First-principles data

Formula  Symmetry  Theory  Lowest optical phonon frequency at Γ (imaginary shown as negative) [cm-1]
MgHgZnCdTe$_4$  Cm  r2SCAN meta-GGA  23.89